Simulation summary

1. ZrSiC2 (P3m1): PET-OMat-S (machine-learned potential) (remark: without LO-TO splitting) maximum zone-center phonon frequency (no LO-TO splitting) 836 1/cm